| Compound | Space group | Functional | Result |
|---|---|---|---|
| C17H18O2 | No. 4 | r2SCAN+rVV10 shifted to the HSE06 gap | lowest photon energy with direct absorption coefficient α_dir ≥ 1 μm⁻¹ 4.46 eV; computed blueshift of the absorption onset from the bandgap 0.04 eV; lowest photon energy with direct absorption coefficient α_dir ≥ 10 μm⁻¹ 5.08 eV; direct optical absorption coefficient α at λ = 589 nm 0.00 per μm; ideal solar cell efficiency for a 0.5 μm thick absorber with direct absorption only 0.0 % |
| Y4RuAl | No. 15 | DFT-r2SCAN | minimum Y–Ru interatomic distance 2.84 Å; minimum Y–Al interatomic distance 3.14 Å |
| Ti4AlCO2 | P63/mmc | DFT-r2SCAN | Ti 3d partial density of states at the Fermi level per eV per Ti atom 0.95; Al 3p partial density of states at the Fermi level per eV per Al atom 0.12; C 2p partial density of states at the Fermi level per eV per C atom 0.085; O 2p partial density of states at the Fermi level per eV per O atom 0.12 |
| TmRu2Ge2 | I4/mmm | DFT-r2SCAN | elastic tensor component C11 239 GPa; elastic tensor component C12 121 GPa; elastic tensor component C13 107 GPa; elastic tensor component C33 234 GPa; elastic tensor component C44 52.5 GPa; elastic tensor component C66 92.8 GPa |
| Ba2Mg2As2O | No. 194 | r2SCAN+rVV10 | elastic tensor component C11 98.2 GPa; elastic tensor component C12 46.3 GPa; elastic tensor component C13 28.1 GPa; elastic tensor component C33 90.4 GPa; elastic tensor component C44 42.4 GPa |
| Fe3Rh | No. 123 | DFT-r2SCAN | density of states at the Fermi energy 0.31 per eV per atom |
| TiNi5Pt6 | No. 12 | DFT-r2SCAN | V/N 13.4 Å^3/atom |
| RaTa2V2O11 | No. 166 | DFT-r2SCAN | CBM effective mass 1.20 m0 |
| BaSr3Mg4 | P4/mmm | DFT-r2SCAN | R at λ = 450 nm 56 %; R at λ = 550 nm 60 %; R at λ = 633 nm 53 %; R at λ = 650 nm 52 % |
| La2RuIn8 | No. 123 | DFT-r2SCAN | 5s-projected electron count per In site in the occupied bands 1.1; In 5s-band center vs. EF (occupied states) -5.33 eV; 5p-projected electron count per In site in the occupied bands 1.8; In 5p-band center vs. EF (occupied states) -2.68 eV |
| C6H18Mn2O16 | P-1 | r2SCAN+U+rVV10 | paramagnetic Curie–Weiss temperature 0.21 K |
| Ra3SrCa2Mo2O12 | No. 115 | r2SCAN with spin–orbit coupling | energy separation of the spin-split valence bands 0.00 meV; energy separation of the spin-split conduction bands 0.00 meV |